{"formula": "Hg4S2SeTe", "sg": "P3m1", "xc": "PET-OMat-S (machine-learned potential)", "elastic stiffness c44 [GPa]": 11.23, "polycrystalline Poisson's ratio ν (Hill average)": 0.355, "vL (polycrystal) [km/s]": 2.833, "transverse wave speed cT in a polycrystalline solid [km/s]": 1.345, "ΘD (elastic) [K]": 144.4}